Computed values

TlCrCl3 in C2221
functional: r2SCAN+U
magnetic moment per atom: 0.0 μ_B/atom

RbNbMo2Te3 in P21/m
functional: DFT (r2SCAN)
magnetic moment per atom: 0.0 μ_B/atom